{"formula": "elemental silicon-I", "case": "H–Fe complex (H_i–Fe_i), charge 0, spin 3/2, about Cs symmetry, nucleus: Si with 4 Si at 2.34 to 2.35 Å, 4.83 Å from the atom with the most spin", "xc": "HSE", "N↑ − N↓ in the atom's Voronoi cell [electrons]": 0.025, "spin-up minus spin-down s occupation in the atom's PAW sphere [electrons]": 0.003, "PAW-sphere p spin population of the atom [electrons]": 0.011}